DFT results

| crystal | space group | system | theory | defect formation energy [eV] |
|---|---|---|---|---|
| YFe$_2$GeP | I4mm | Ge$_{\mathrm{P}}^{0}$, 25-atom cell, from the pure elements | MACE-MPA-0 (machine-learned potential) | 1.48 |